formula; symmetry; method; result
MnB2; Pmmn, No. 59; r²SCAN; "B–B nearest-neighbor distance 1.76 Å; nearest-neighbour Mn–B distance 2.11 Å"
DyNi3Al9; R32, No. 155; r²SCAN; "R(450 nm) 55 %; R(550 nm) 51 %; R(633 nm) 49 %; R(650 nm) 50 %"
Hf4AuC2N; R-3m, No. 166; r²SCAN; "avg. Bader charge (Hf) 1.95 e; avg. Bader charge (Au) -1.41 e; avg. Bader charge (C) -2.22 e; avg. Bader charge (N) -1.94 e"
Na3AmBr6; R3, No. 146; r2SCAN+rVV10; m(Am) 5.85 Bohr magnetons
LiAm2O3; Immm, No. 71; r²SCAN; "wavelength of the reflectance dip 450 nm; dip reflectance 11 %"
Sc2Cu2Sn; P4/mbm, No. 127; r²SCAN; "CIELAB lightness L* 77; color coordinate a* 0.00; CIELAB b* 2; metric chroma C*ab 2"
BiRhIrO6; P42nm; r²SCAN; ρλ along the worst axis 86.2 ×10⁻¹⁶ Ω m²
V4(P4O13)(PO4)(P2O7); P-1; r2SCAN+U; "VBM offset between the two spin channels 1.73 eV; energy separation between the spin-up and spin-down conduction band minima 1.15 eV"